Simulation summary

The initial uptake of MoCl5 after the inhibitor (dimethylamino)trimethylsilane (100 Pa; a layer with a one-molecule gap in each cell wherever it stays) on bare Mo(110) versus α-cristobalite SiO2(101) with 4.9 NH2 per nm² (10 Pa precursor partial pressure) was studied in transition-state theory on rev-vdW-DF2//r2SCAN+rVV10 (no better than guessing on published processes) (remark: this method missed its lab check on sticking probabilities; first steps on ideal surfaces, not a film's selectivity; the slab has a lower form; this approach missed its lab check on selectivity; uptake on Mo(110) may be too high), where its log10 of the uptake rate on Mo(110) over that on aminated cristobalite (250 °C) equals 0.0, its log10 of the uptake rate on Mo(110) over that on aminated cristobalite (400 °C) equals 0.1 and its log10 of the uptake rate on Mo(110) over that on aminated cristobalite (550 °C) equals 0.7.